Computed values

Ag2Cd2P3S9 [C2/m, no. 12]
functional: HSE06
formation enthalpy: -0.42 eV atom⁻¹

GaNb5O12 [Cmmm]
functional: r²SCAN
formation enthalpy: -2.68 eV atom⁻¹